Relaxed structures from a DFT study of these cases:
- an O vacancy with added H and F near the interface of monoclinic HfO2(001) on amorphous SiO2
- an O vacancy near the interface of monoclinic HfO2(001) on amorphous SiO2

They can include metastable forms and reference structures, such as a clean host or a free molecule. Learned potentials proposed many of the starting structures, and made any amorphous part.

A periodic cell (FHHf50O177Si39), relaxed in r2SCAN:
268
Lattice="11.4649 0 0 0.1224 11.5557 0 0 0 26.6217" pbc="T T T"
O 0.53 4.095 0.038
O 10.488 1.848 0.088
O 2.877 8.659 0.084
O 7.929 8.851 0.102
O 3.443 11.333 0.077
O 1.173 6.745 0.196
O 6.132 4.178 0.285
O 2.771 2.308 0.496
O 9.637 5.307 0.523
O 0.581 9.322 0.503
O 7.446 0.257 0.617
O 5.453 7.019 0.746
Hf 5.669 11.416 0.67
Hf 3.541 6.792 0.933
Hf 9.986 9.03 0.963
Hf 0.773 2.247 1.209
Hf 7.742 4.507 1.223
Hf 9.116 0.802 1.39
Hf 4.711 3.205 1.371
Hf 2.397 10.112 1.542
Hf 0.125 5.597 1.572
O 3.594 4.912 1.737
Hf 6.812 8.005 1.669
O 1.183 0.328 1.767
O 8.291 2.7 1.786
O 5.833 9.739 1.872
O 10.622 7.369 1.991
O 5.46 1.46 2.349
O 10.121 10.703 2.388
O 0.901 3.785 2.531
O 7.738 6.178 2.45
O 3.278 8.364 2.56
O 10.803 1.761 2.727
O 8.603 8.684 2.713
O 6.28 4.037 2.805
O 1.662 6.286 2.818
O 3.844 10.98 2.77
O 3.527 2.865 3.217
O 10.324 5.135 3.226
O 8.139 0.577 3.281
O 1.236 9.75 3.265
O 5.879 7.595 3.49
Hf 0.199 0.016 3.645
Hf 7.128 2.309 3.67
Hf 2.605 4.631 3.689
Hf 9.484 6.984 3.698
Hf 4.82 9.363 3.739
Hf 3.958 1.067 4.018
Hf 10.847 3.367 4.143
Hf 1.762 7.947 4.123
Hf 8.654 10.315 4.088
Hf 6.304 5.7 4.159
O 1.922 0.795 4.407
O 6.638 10.056 4.432
O 8.838 3.07 4.475
O 4.307 5.403 4.466
O 11.216 7.573 4.555
O 5.85 1.325 5.019
O 10.537 10.564 5.041
O 1.298 3.65 5.092
O 8.208 5.939 5.103
O 3.637 8.26 5.157
O 11.135 1.483 5.327
O 4.352 10.735 5.34
O 6.58 3.789 5.368
O 2.053 6.093 5.413
O 8.935 8.395 5.363
O 3.578 2.06 5.894
O 1.35 8.991 5.918
O 8.266 11.287 5.93
O 10.484 4.387 5.957
O 5.945 6.587 6.048
Hf 1.575 1.748 6.282
Hf 8.46 4.066 6.33
Hf 10.836 8.63 6.334
Hf 6.261 10.97 6.282
Hf 3.917 6.366 6.371
Hf 9.889 0.429 6.702
Hf 5.303 2.755 6.702
Hf 3.09 9.667 6.746
Hf 0.756 5.08 6.777
Hf 7.692 7.347 6.776
O 8.924 2.23 7.077
O 4.343 4.537 7.138
O 6.678 9.115 7.062
O 2.132 11.463 7.056
O 11.31 6.876 7.225
O 6.187 1.057 7.633
O 1.635 3.368 7.711
O 10.873 10.28 7.652
O 8.567 5.657 7.758
O 3.986 7.962 7.768
O 0.081 1.303 7.937
O 4.765 10.529 7.923
O 6.994 3.639 7.974
O 2.435 5.932 8.046
O 9.334 8.2 8.024
O 8.84 0.109 8.524
O 4.247 2.424 8.536
O 1.992 9.305 8.524
O 11.155 4.744 8.611
O 6.647 7.035 8.677
Hf 7.886 1.888 8.879
Hf 5.664 8.812 8.91
Hf 1.049 11.123 8.884
Hf 3.303 4.209 8.963
Hf 10.215 6.533 9.075
Hf 4.684 0.601 9.284
Hf 0.112 2.921 9.359
Hf 7.098 5.206 9.43
Hf 2.476 7.556 9.448
Hf 9.386 9.842 9.351
O 2.674 0.217 9.711
O 7.385 9.568 9.654
O 9.6 2.539 9.771
O 5.074 4.872 9.855
O 0.529 7.126 9.928
O 6.567 0.848 10.207
O 11.265 10.129 10.24
O 2.023 3.112 10.312
O 8.936 5.453 10.395
O 4.419 7.742 10.414
O 0.4 1.011 10.54
O 7.309 3.309 10.524
O 5.118 10.209 10.491
O 2.808 5.576 10.642
O 9.689 7.953 10.728
O 4.283 1.564 11.092
O 8.961 10.92 11.121
O 11.252 3.914 11.223
O 2.14 8.867 11.157
Hf 2.252 1.292 11.454
O 6.687 6.066 11.531
Hf 9.176 3.585 11.616
Hf 7.035 10.438 11.561
Hf 4.707 5.82 11.654
Hf 0.11 8.251 11.739
Hf 6.164 2.173 11.81
Hf 3.932 9.303 11.872
Hf 10.706 11.505 11.897
Hf 1.521 4.591 12.051
Hf 8.408 7.006 12.331
O 7.434 8.701 12.284
F 3.071 11.113 12.317
O 5.004 3.798 12.53
O 9.757 1.802 12.556
O 1.482 6.884 12.608
O 7.111 0.602 12.779
O 2.516 2.87 12.843
O 11.037 9.804 12.781
O 7.697 2.866 13.004
O 4.07 7.614 12.998
O 0.822 0.589 13.084
O 9.286 4.949 13.078
O 10.483 7.043 13.133
O 5.399 10.437 13.054
O 3.267 5.339 13.292
Si 8.432 1.392 13.585
O 4.715 1.507 13.623
Si 3.976 3.019 13.562
Si 2.744 6.84 13.614
H 9.099 0.021 13.748
O 0.43 4.765 13.656
Si 10.535 5.567 13.929
O 1.749 9.804 14.235
Si 5.228 11.539 14.243
O 8.114 6.979 14.328
Si 0.992 11.28 14.449
O 3.839 3.459 15.063
O 2.404 7.394 15.096
O 8.261 1.738 15.227
O 4.086 10.883 15.154
O 11.015 11.038 15.156
O 6.253 0.233 15.327
O 10.366 5.374 15.529
Si 1.685 8.788 15.525
O 9.044 9.165 15.485
O 1.749 0.469 15.609
Si 8.284 7.729 15.728
O 0.125 8.588 15.861
Si 10.452 9.758 15.985
Si 6.973 1.417 16.162
Si 3.015 11.109 16.323
O 6.009 2.733 16.365
O 6.825 7.926 16.374
Si 4.622 3.572 16.461
O 4.782 5.162 16.707
O 2.431 9.626 16.71
O 9.087 6.977 16.956
Si 10.266 5.878 17.06
O 3.579 2.988 17.538
O 0.202 6.548 17.521
O 10.318 10.222 17.51
O 3.494 0.327 17.593
O 4.615 7.716 17.595
O 7.232 0.815 17.653
Si 6.115 8.349 17.745
O 6.308 9.941 17.842
Si 4.242 6.155 17.875
O 2.666 6.011 18.114
O 10.008 4.734 18.224
Si 3.118 1.703 18.38
O 1.533 1.699 18.661
Si 1.234 6.373 18.745
Si 7.049 11.124 18.665
O 6.682 7.723 19.148
Si 10.088 10.575 19.052
O 5.044 5.66 19.189
O 8.487 10.702 19.311
O 10.764 0.377 19.396
O 1.333 7.732 19.596
O 3.982 1.762 19.727
Si 10.729 4.397 19.672
O 0.68 5.189 19.698
Si 0.406 1.472 19.81
O 5.979 11.43 19.838
O 11.039 2.842 19.943
Si 6.178 6.453 20.015
O 10.749 9.401 19.961
O 7.427 5.49 20.311
O 1.838 10.13 20.439
Si 0.744 8.923 20.488
Si 4.844 0.798 20.685
O 9.829 4.864 20.94
O 1.202 1.011 21.171
O 5.469 6.83 21.437
O 5.861 1.711 21.535
O 3.825 11.542 21.545
Si 8.355 5.033 21.552
Si 2.215 11.248 21.567
O 5.228 4.201 21.951
O 0.588 8.472 22.043
O 7.76 3.617 22.141
Si 6.26 3.019 22.367
Si 5.037 5.709 22.525
O 8.318 6.205 22.698
O 1.721 10.626 23.007
O 3.547 5.839 23.076
Si 0.759 9.342 23.394
O 6.003 5.835 23.82
O 6.067 2.517 23.906
O 10.781 9.816 23.932
Si 7.391 6.609 23.984
O 10.124 0.706 24.313
O 1.697 4.715 24.343
O 7.104 8.171 24.25
O 11.245 2.99 24.4
Si 3.214 5.198 24.537
O 8.28 10.412 24.483
O 3.531 1.443 24.573
O 1.342 8.417 24.586
O 10.691 5.502 24.747
Si 9.809 10.767 24.785
Si 4.805 2.451 24.891
O 4.122 3.905 24.922
Si 0.327 4.37 25.05
Si 11.089 1.617 25.189
O 8.126 6.027 25.316
Si 7.267 9.422 25.284
O 1.122 1.068 25.652
O 3.451 6.248 25.685
O 5.936 10.213 25.701
Si 9.674 6.219 25.771
Si 2.755 1.102 25.959
O 10.129 7.731 25.993
Si 1.378 8.23 26.184
O 5.21 1.842 26.36
O 9.972 10.772 26.405

A periodic cell (FHHf50O177Si39), relaxed in r2SCAN:
268
Lattice="11.4649 0 0 0.1224 11.5557 0 0 0 26.6217" pbc="T T T"
O 10.5 1.86 0.123
O 0.538 4.096 0.067
O 2.914 8.646 0.131
O 7.957 8.833 0.106
O 3.466 11.336 0.086
O 1.183 6.748 0.222
O 6.201 4.163 0.284
O 2.815 2.315 0.505
O 9.659 5.34 0.509
O 0.62 9.335 0.535
O 7.49 0.265 0.625
Hf 5.719 11.423 0.65
O 5.469 7.015 0.815
Hf 3.553 6.787 1.022
Hf 10.023 9.038 0.989
Hf 0.805 2.257 1.227
Hf 7.792 4.516 1.244
Hf 4.764 3.199 1.347
Hf 9.155 0.807 1.42
Hf 0.156 5.606 1.589
Hf 2.445 10.126 1.57
Hf 6.848 8.018 1.686
O 1.226 0.342 1.784
O 8.341 2.711 1.808
O 3.652 4.887 1.76
O 5.875 9.761 1.881
O 10.665 7.383 2.011
O 5.511 1.473 2.328
O 10.169 10.716 2.425
O 0.951 3.802 2.545
O 7.786 6.197 2.464
O 3.331 8.394 2.601
O 10.848 1.779 2.741
O 8.646 8.706 2.738
O 6.331 4.057 2.811
O 1.745 6.309 2.794
O 3.887 11 2.796
O 3.596 2.876 3.236
O 10.37 5.155 3.24
O 8.185 0.594 3.308
O 1.281 9.771 3.288
O 5.947 7.633 3.523
Hf 0.249 0.038 3.667
Hf 7.183 2.337 3.682
Hf 2.674 4.643 3.689
Hf 9.537 7.011 3.725
Hf 4.883 9.393 3.761
Hf 4.016 1.086 4.034
Hf 1.817 7.967 4.142
Hf 8.713 10.336 4.123
Hf 10.903 3.384 4.154
Hf 6.369 5.724 4.167
O 1.978 0.827 4.41
O 8.892 3.099 4.483
O 4.367 5.455 4.452
O 6.7 10.084 4.462
O 11.27 7.597 4.581
O 5.915 1.353 5.035
O 1.357 3.675 5.089
O 8.268 5.97 5.112
O 10.602 10.587 5.086
O 3.696 8.292 5.174
O 11.181 1.506 5.326
O 6.638 3.822 5.372
O 2.111 6.127 5.391
O 9.003 8.432 5.401
O 4.42 10.763 5.368
O 3.645 2.065 5.921
O 1.415 9.017 5.934
O 10.545 4.414 5.966
O 8.332 11.306 5.971
O 6.013 6.624 6.063
Hf 1.631 1.781 6.277
Hf 8.521 4.095 6.336
Hf 6.328 11.004 6.312
Hf 3.981 6.416 6.36
Hf 10.903 8.683 6.367
Hf 9.952 0.462 6.74
Hf 5.372 2.782 6.712
Hf 0.822 5.13 6.76
Hf 7.748 7.397 6.8
Hf 3.157 9.702 6.762
O 2.173 11.485 7.044
O 8.967 2.243 7.076
O 4.391 4.558 7.081
O 6.763 9.177 7.111
O 11.39 6.937 7.25
O 6.271 1.083 7.676
O 1.698 3.418 7.683
O 8.634 5.704 7.747
O 10.947 10.314 7.724
O 4.067 8.005 7.772
O 0.147 1.353 7.898
O 7.069 3.676 7.972
O 2.499 5.983 7.998
O 4.837 10.57 7.97
O 9.409 8.25 8.106
O 2.06 9.351 8.532
O 8.943 0.157 8.615
O 4.366 2.485 8.569
O 11.246 4.826 8.597
O 6.739 7.118 8.683
Hf 7.95 1.938 8.911
Hf 3.397 4.273 8.922
Hf 1.133 11.171 8.882
Hf 5.737 8.88 8.967
Hf 10.317 6.594 9.103
Hf 4.792 0.647 9.323
Hf 0.174 2.982 9.302
Hf 7.199 5.273 9.39
Hf 2.568 7.589 9.429
Hf 9.471 9.88 9.462
O 2.767 0.346 9.631
O 9.654 2.675 9.704
O 5.178 4.993 9.736
O 7.461 9.619 9.767
O 0.587 7.181 10.017
O 2.08 3.201 10.246
O 6.686 0.904 10.301
O 0.456 1.076 10.419
O 9.035 5.527 10.36
O 4.476 7.832 10.378
O 11.385 10.168 10.382
O 7.374 3.398 10.557
O 2.916 5.626 10.56
O 5.171 10.267 10.596
O 9.808 8.044 10.881
O 4.401 1.597 11.128
O 2.207 8.838 11.096
O 11.302 3.961 11.177
O 9.077 10.909 11.26
Hf 2.371 1.45 11.378
O 6.817 6.222 11.448
Hf 4.824 5.94 11.55
Hf 9.24 3.709 11.576
Hf 7.089 10.525 11.66
Hf 0.29 8.303 11.823
Hf 10.71 0.161 11.854
Hf 6.261 2.253 11.907
Hf 1.568 4.661 11.981
Hf 3.906 9.369 11.977
F 2.799 11.1 12.15
O 9.638 1.845 12.346
O 5.215 4.024 12.41
Hf 8.449 7.098 12.387
O 1.59 6.733 12.492
O 7.496 8.829 12.47
O 2.68 3.046 12.747
O 0.84 1.208 12.812
O 7.279 0.622 12.912
O 4.27 7.552 12.894
O 9.411 5.106 13.019
O 7.791 2.991 13.117
O 11.327 10.07 13.064
O 5.207 10.712 13.141
O 3.413 5.332 13.203
O 10.618 7.197 13.296
Si 4.048 3.549 13.492
O 4.91 1.923 13.577
O 0.492 4.764 13.633
Si 2.853 6.935 13.556
Si 8.492 1.514 13.66
O 2.237 8.75 13.69
H 1.019 1.265 13.755
Si 10.658 5.643 13.941
O 9.754 0.29 14.017
Si 4.792 0.379 14.191
O 7.972 6.862 14.336
O 3.239 0.264 14.644
Si 10.952 10.746 14.558
O 3.914 3.686 15.065
O 2.676 6.975 15.203
O 0.851 11.454 15.188
O 8.042 1.643 15.273
Si 1.99 8.465 15.298
O 5.74 0.372 15.492
O 10.453 5.396 15.531
O 0.466 8.317 15.813
Si 2.365 11.256 15.775
Si 8.07 7.253 15.879
O 9.208 8.408 16.046
O 2.658 9.692 16.106
Si 6.738 1.442 16.22
Si 10.583 9.196 16.155
O 6.66 7.789 16.429
O 5.949 2.846 16.514
Si 4.547 3.663 16.535
O 4.682 5.215 16.945
O 8.528 6.117 16.975
O 2.486 0.514 17.112
Si 10.036 5.544 17.088
O 3.435 2.983 17.486
O 4.375 7.796 17.592
O 10.703 9.91 17.596
O 7.091 0.789 17.666
Si 5.912 8.342 17.736
O 11.131 6.56 17.758
O 6.201 9.926 17.784
Si 3.935 6.257 17.936
O 2.329 6.095 17.974
O 10.048 4.261 18.113
Si 2.839 1.664 18.174
Si 7.041 11.038 18.619
Si 0.931 6.324 18.758
O 1.442 1.993 18.891
Si 10.17 10.477 19.016
O 8.552 10.582 19.035
O 3.962 1.121 19.175
O 6.434 7.763 19.171
O 10.796 0.333 19.27
O 4.572 5.902 19.387
Si 10.611 4.206 19.666
O 0.544 5.039 19.669
O 1.116 7.632 19.665
Si 0.322 1.438 19.914
O 6.149 11.29 19.957
Si 5.896 6.532 20.068
O 10.856 2.716 20.227
O 7.115 5.491 20.227
O 10.682 9.441 20.152
Si 4.795 0.658 20.47
O 1.83 9.995 20.466
Si 0.669 8.855 20.585
O 9.582 4.878 20.717
O 1.121 0.86 21.216
O 5.535 1.909 21.161
Si 8.136 5.02 21.394
O 3.803 11.511 21.452
O 5.398 6.941 21.564
Si 2.215 11.145 21.559
O 7.573 3.583 21.958
O 5.076 4.303 21.975
O 0.571 8.402 22.135
Si 6.054 3.03 22.183
Si 4.973 5.789 22.619
O 8.197 6.163 22.571
O 1.8 10.541 23.026
O 3.502 5.937 23.207
Si 0.803 9.303 23.454
O 5.924 2.364 23.669
O 5.988 5.845 23.88
Si 7.399 6.598 23.933
O 10.851 9.831 23.999
O 7.145 8.166 24.224
O 10.135 0.71 24.343
O 11.204 3.009 24.433
O 1.752 4.597 24.392
O 8.329 10.393 24.498
O 3.483 1.432 24.564
Si 3.234 5.165 24.614
O 1.394 8.385 24.636
Si 4.795 2.397 24.813
O 10.787 5.554 24.757
Si 9.846 10.768 24.823
O 4.203 3.888 24.897
Si 0.349 4.364 25.076
Si 11.086 1.631 25.221
O 8.212 6.027 25.216
Si 7.306 9.399 25.279
O 1.124 1.095 25.691
O 5.979 10.2 25.697
O 3.455 6.161 25.806
Si 9.723 6.249 25.753
Si 2.762 1.103 25.978
O 10.163 7.761 26.005
Si 1.414 8.23 26.232
O 5.258 1.824 26.282
O 10.001 10.784 26.443

A periodic cell (FHHf50O177Si39), relaxed in r2SCAN:
268
Lattice="11.4649 0 0 0.1224 11.5557 0 0 0 26.6217" pbc="T T T"
O 10.503 1.864 0.107
O 0.535 4.103 0.06
O 2.92 8.657 0.141
O 7.961 8.832 0.096
O 3.466 11.342 0.078
O 1.188 6.757 0.228
O 6.2 4.172 0.277
O 2.81 2.321 0.497
O 9.67 5.353 0.509
O 0.622 9.345 0.54
O 7.491 0.273 0.611
Hf 5.722 11.424 0.638
O 5.471 7.021 0.811
Hf 3.556 6.798 1.023
Hf 10.023 9.05 0.984
Hf 0.803 2.27 1.216
Hf 7.791 4.532 1.232
Hf 4.763 3.21 1.346
Hf 9.153 0.822 1.405
Hf 0.154 5.615 1.586
Hf 2.444 10.141 1.569
Hf 6.849 8.028 1.68
O 1.222 0.355 1.773
O 8.341 2.727 1.796
O 3.648 4.899 1.756
O 5.875 9.771 1.874
O 10.665 7.397 2.009
O 5.51 1.486 2.329
O 10.165 10.732 2.413
O 0.947 3.814 2.538
O 7.785 6.211 2.456
O 3.329 8.406 2.603
O 10.842 1.794 2.726
O 8.645 8.72 2.733
O 6.33 4.073 2.802
O 1.741 6.322 2.794
O 3.888 11.014 2.787
O 3.592 2.891 3.226
O 10.362 5.169 3.233
O 8.178 0.609 3.29
O 1.277 9.787 3.283
O 5.945 7.647 3.517
Hf 0.243 0.054 3.654
Hf 7.178 2.351 3.669
Hf 2.671 4.659 3.685
Hf 9.536 7.027 3.72
Hf 4.881 9.407 3.754
Hf 4.013 1.101 4.022
Hf 10.896 3.398 4.144
Hf 1.81 7.983 4.137
Hf 8.708 10.357 4.111
Hf 6.365 5.74 4.16
O 1.972 0.844 4.396
O 4.363 5.474 4.447
O 8.885 3.105 4.484
O 6.699 10.097 4.456
O 11.265 7.612 4.58
O 5.907 1.374 5.022
O 1.347 3.694 5.079
O 8.263 5.991 5.103
O 10.594 10.605 5.075
O 3.692 8.31 5.17
O 11.172 1.522 5.303
O 6.631 3.843 5.359
O 2.105 6.146 5.385
O 8.999 8.455 5.399
O 4.418 10.782 5.354
O 3.637 2.09 5.904
O 1.408 9.039 5.923
O 8.322 11.354 5.945
O 10.537 4.44 5.952
O 6.011 6.649 6.059
Hf 1.622 1.805 6.256
Hf 8.514 4.122 6.324
Hf 6.322 11.033 6.298
Hf 3.975 6.439 6.356
Hf 10.897 8.709 6.364
Hf 9.945 0.483 6.727
Hf 5.36 2.807 6.697
Hf 3.153 9.719 6.75
Hf 0.809 5.159 6.751
Hf 7.744 7.426 6.794
O 2.185 11.513 7.033
O 8.995 2.289 7.104
O 4.378 4.581 7.073
O 6.774 9.214 7.114
O 11.373 6.961 7.247
O 6.255 1.113 7.651
O 1.684 3.449 7.669
O 8.621 5.734 7.735
O 10.938 10.345 7.706
O 4.066 8.027 7.768
O 0.142 1.383 7.854
O 7.062 3.702 7.947
O 4.826 10.588 7.948
O 2.482 6.012 7.985
O 9.407 8.289 8.12
O 2.042 9.365 8.506
O 8.914 0.164 8.591
O 4.34 2.505 8.551
O 11.213 4.849 8.591
O 6.74 7.152 8.679
Hf 7.933 1.95 8.893
Hf 3.375 4.296 8.911
Hf 1.124 11.189 8.852
Hf 5.743 8.913 8.957
Hf 10.311 6.637 9.102
Hf 4.733 0.66 9.3
Hf 0.162 3.002 9.274
Hf 7.182 5.299 9.366
Hf 2.551 7.619 9.422
Hf 9.467 9.923 9.495
O 2.736 0.314 9.66
O 5.17 5.03 9.711
O 9.65 2.576 9.808
O 7.464 9.639 9.795
O 0.571 7.247 9.996
O 2.042 3.232 10.235
O 6.636 0.922 10.252
O 0.438 1.131 10.322
O 9.029 5.512 10.337
O 4.477 7.86 10.368
O 11.377 10.233 10.378
O 7.363 3.405 10.496
O 2.906 5.656 10.524
O 5.176 10.293 10.562
O 9.798 8.069 10.907
O 4.346 1.623 11.094
O 2.214 8.891 11.089
O 11.263 3.957 11.17
O 9.063 11.001 11.289
Hf 2.272 1.435 11.43
Hf 9.225 3.773 11.542
Hf 4.806 5.99 11.528
O 6.815 6.252 11.461
Hf 7.101 10.581 11.658
Hf 10.776 0.32 11.819
Hf 6.126 2.306 11.777
Hf 0.294 8.364 11.848
Hf 1.552 4.676 11.94
Hf 3.936 9.396 11.938
F 2.922 11.127 12.202
O 5.115 4.046 12.305
O 1.559 6.75 12.41
Hf 8.434 7.156 12.432
O 7.484 8.878 12.485
O 9.586 1.908 12.686
O 0.868 1.047 12.767
O 2.625 3.069 12.75
O 7.211 0.798 12.874
O 4.214 7.588 12.895
O 7.586 3.254 13.042
O 9.427 5.136 13.006
O 11.327 10.166 13.013
O 3.371 5.362 13.147
O 5.295 10.736 13.091
O 10.62 7.236 13.324
Si 4.004 3.588 13.45
O 4.864 1.944 13.546
Si 2.783 6.949 13.519
Si 8.213 1.88 13.613
O 0.507 4.806 13.603
O 2.096 8.71 13.693
Si 10.673 5.669 13.934
H 10.424 0.654 14.137
Si 4.86 0.39 14.15
O 8 6.884 14.38
Si 11.222 10.967 14.46
O 3.382 0.162 14.74
O 4.066 3.835 15.007
O 8.101 1.738 15.229
O 2.583 6.905 15.162
Si 1.942 8.407 15.314
O 10.114 10.207 15.336
O 5.882 0.376 15.399
O 1.05 11.23 15.372
O 10.476 5.369 15.517
O 0.432 8.367 15.866
Si 2.577 11.086 15.88
Si 8.058 7.076 15.966
O 2.826 9.498 16.106
Si 6.791 1.438 16.209
O 9.234 8.104 16.393
Si 10.506 9.042 16.382
O 5.961 2.803 16.531
Si 4.551 3.623 16.512
O 6.646 7.617 16.499
O 8.455 5.803 16.931
O 4.656 5.117 17.09
Si 10.026 5.414 17.073
O 2.746 0.245 17.275
O 3.364 2.829 17.263
O 7.184 0.728 17.606
O 4.377 7.738 17.638
O 6.247 9.857 17.727
O 11.087 6.463 17.762
Si 5.915 8.276 17.763
O 10.748 9.714 17.814
O 2.307 6.091 18.02
Si 3.917 6.217 18.018
O 10.103 4.136 18.103
Si 2.861 1.591 18.151
Si 7.051 10.991 18.572
O 1.392 1.868 18.743
Si 0.887 6.288 18.773
Si 10.144 10.415 19.134
O 8.527 10.527 19.081
O 6.428 7.758 19.224
O 10.747 0.293 19.297
O 3.962 1.38 19.294
O 4.543 5.908 19.483
Si 10.633 4.143 19.667
O 0.552 4.996 19.69
O 0.991 7.613 19.662
O 6.086 11.303 19.838
Si 0.332 1.379 19.867
Si 5.9 6.52 20.118
O 10.911 2.669 20.243
O 7.116 5.466 20.242
O 10.637 9.469 20.355
Si 4.804 0.683 20.473
O 1.823 9.932 20.462
Si 0.638 8.821 20.636
O 9.584 4.829 20.691
O 1.177 0.828 21.147
O 5.626 1.82 21.26
Si 8.154 4.997 21.397
O 3.824 11.454 21.4
Si 2.235 11.099 21.524
O 5.442 6.92 21.625
O 7.609 3.565 21.984
O 5.104 4.26 21.994
Si 6.1 3.002 22.23
O 0.625 8.34 22.179
Si 5 5.746 22.647
O 8.22 6.144 22.573
O 1.816 10.532 23.005
O 3.524 5.908 23.213
Si 0.829 9.295 23.462
O 5.971 2.383 23.733
O 6.018 5.796 23.905
Si 7.413 6.582 23.932
O 10.874 9.832 23.99
O 7.142 8.15 24.218
O 10.138 0.708 24.329
O 11.198 3.015 24.424
O 1.756 4.592 24.393
O 8.343 10.372 24.479
O 3.504 1.436 24.565
Si 3.235 5.161 24.627
O 1.42 8.397 24.653
Si 4.809 2.405 24.838
O 10.797 5.565 24.752
Si 9.857 10.763 24.808
O 4.202 3.889 24.931
Si 0.349 4.366 25.07
Si 11.087 1.633 25.206
O 8.227 6.03 25.222
Si 7.312 9.39 25.266
O 1.127 1.1 25.67
O 5.99 10.201 25.685
O 3.45 6.175 25.806
Si 9.738 6.261 25.752
Si 2.763 1.109 25.97
O 10.176 7.773 25.999
Si 1.42 8.24 26.244
O 5.259 1.826 26.305
O 10.003 10.786 26.429
